{"formula": "HfCoNiSi2", "sg": "Cccm", "xc": "GGA-PBEsol", "density of states within about 0.2 eV of the Fermi energy [states/eV per atom]": 0.584}